First-principles data

When the complex formed by a substitutional Ca impurity at the Al site and a substitutional F impurity at the O site in alpha-aluminum oxide (R-3c, No. 167) (charge -1, spin 1/2, about C1 symmetry, nucleus: F with 1 Al at 1.72 Å and 1 Ca at 2.09 Å, part of the defect, 2.66 Å from the atom with the most spin) is calculated with PBEsol on HSE06 geometries (remark: this charge is never the stable one; in a test radical the isotropic part was over 25% off the all-electron value), the isotropic ¹⁹F hyperfine coupling constant is 888 MHz and the axial component b of the fluorine-19 hyperfine interaction (A∥ = a_iso + 2b) is 112 MHz.

We ran DD-PBE0 on HSE06 geometries on the complex formed by a substitutional C impurity at the O site and a substitutional F impurity at the O site in ferroelectric orthorhombic hafnia (charge 0, spin 1/2, on the O site with 3 Hf at a mean 2.10 Å and the O site with 4 Hf at a mean 2.18 Å, about C1 symmetry, nucleus: F with 3 Hf at 2.19 to 2.29 Å and 1 O at 2.44 Å, part of the defect, 2.79 Å from the atom with the most spin) (remark: this charge is never the stable one; the electron may be partly the host's own) and found that its isotropic ¹⁹F hyperfine coupling constant is -5.78 MHz, its axial component b of the fluorine-19 hyperfine interaction (A∥ = a_iso + 2b) is 2.99 MHz and its net spin within the atom's Voronoi cell is 0.001 electrons.

We ran DFT-HSE06 on the complex formed by a substitutional F impurity at the O site and interstitial F in monoclinic zirconium dioxide (charge +1, spin 1/2, on the O site with 3 Zr at a mean 2.09 Å, about C1 symmetry, nucleus: F with 3 Zr at 2.23 to 2.25 Å, 1 F at 2.24 Å and 3 O at 2.44 to 2.54 Å, part of the defect, 3.53 Å from the atom with the most spin) (remark: in a test radical the isotropic part was over 25% off the all-electron value) and found that its isotropic ¹⁹F hyperfine coupling constant is -2.08 MHz and its axial component b of the fluorine-19 hyperfine interaction (A∥ = a_iso + 2b) is 1.95 MHz.

We ran DFT-HSE06 on the complex formed by a substitutional F impurity at the O site and a substitutional Hf impurity at the Ge site in α-quartz germania (P3121, No. 152) (charge 0, spin 1/2, about C1 symmetry, nucleus: F with 1 Hf at 1.97 Å, part of the defect, 2.41 Å from the atom with the most spin) (remark: this charge is never the stable one; in a test radical the isotropic part was over 25% off the all-electron value) and found that its isotropic ¹⁹F hyperfine coupling constant is 459 MHz and its axial component b of the fluorine-19 hyperfine interaction (A∥ = a_iso + 2b) is 163 MHz.

When the complex formed by a substitutional F impurity at the O site and a substitutional Sr impurity at the Hf site in ordered Hf0.5Zr0.5O2 (Pc, No. 7) (polar orthorhombic phase, Hf and Zr in alternate (001) planes, charge 0, spin 1/2, on the O site with 2 Hf and 1 Zr at a mean 2.11 Å, about C1 symmetry, nucleus: F with 1 Zr at 2.15 Å, 1 Hf at 2.17 Å, 1 Sr at 2.25 Å and 1 O at 2.35 Å, part of the defect, 5.23 Å from the atom with the most spin) is calculated with DFT-HSE06 (remark: this charge is never the stable one; the defect's images may have set the spin's place; in a test radical the isotropic part was over 25% off the all-electron value), the isotropic ¹⁹F hyperfine coupling constant is -0.31 MHz and the axial component b of the fluorine-19 hyperfine interaction (A∥ = a_iso + 2b) is 2.23 MHz.

We ran DFT-HSE06 on the complex formed by a substitutional Zr impurity at the In site and interstitial F in bixbyite indium(III) oxide (charge +1, spin 1/2, on the In site with 6 O at a mean 2.19 Å, about C1 symmetry, nucleus: F with 1 Zr at 2.09 Å, 1 In at 2.17 Å and 1 O at 2.23 Å, part of the defect, 2.23 Å from the atom with the most spin) (remark: a lower, rearranged state exists; in a test radical the isotropic part was over 25% off the all-electron value) and found that its isotropic ¹⁹F hyperfine coupling constant is 147 MHz and its axial component b of the fluorine-19 hyperfine interaction (A∥ = a_iso + 2b) is 142 MHz.

We ran PBEsol on HSE06 geometries on the complex formed by a substitutional F impurity at the N site and a substitutional F impurity at the N site in GaN (gallium(III) nitride) (charge +1, spin 1/2, about C1 symmetry, nucleus: F with 2 Ga at 1.94 to 2.02 Å and 1 F at 2.22 Å, part of the defect, 4.18 Å from the atom with the most spin) (remark: this charge is never the stable one; rough, as it's sensitive to the k-mesh; in a test radical the isotropic part was over 25% off the all-electron value) and found that its isotropic ¹⁹F hyperfine coupling constant is 9.77 MHz and its axial component b of the fluorine-19 hyperfine interaction (A∥ = a_iso + 2b) is 0.77 MHz.

When the complex formed by a substitutional F impurity at the O site and a substitutional Zr impurity at the Y site in bixbyite yttria (charge -1, spin 1/2, on the Y site with 6 O at a mean 2.28 Å, about C1 symmetry, nucleus: F with 3 Y at 2.27 to 2.38 Å, part of the defect, 2.31 Å from the atom with the most spin) is calculated with DD-PBE0 on HSE06 geometries, the isotropic ¹⁹F hyperfine coupling constant is 10.6 MHz, the axial component b of the fluorine-19 hyperfine interaction (A∥ = a_iso + 2b) is 1.98 MHz and the net spin within the atom's Voronoi cell is 0.004 electrons.